Simulation summary

formula, case, theory, remark, harmonic vibrational frequency [1/cm]
"hydroxylated α-Al2O3(0001), with 15.3 bridging OH per nm²", "band of the symmetric Si-C stretch of CH3 bonded to Si (one mode per cell) at the reacting site before the step O-SiMe3* + ZnEt2 → O-ZnEt* + SiMe3Et (earlier: SiMe3(NMe2) binds at O-H and loses NMe2 as HNMe2), 1.4 nm² cell", GGA-PBEsol, such values missed their lab check in r2SCAN+rVV10, 620